Computed values

WC run on HfSSe [P3m1], -2.4% biaxial strain in the (0001) plane finished: calculated Eg = 0.00 eV
BLYP run on tetragonal tungsten digermanide [I4/mmm] finished: DOS within ~0.2 eV of EF = 0.344 states/eV per atom, Fermi-surface average of vF = 4.282 10⁵ m/s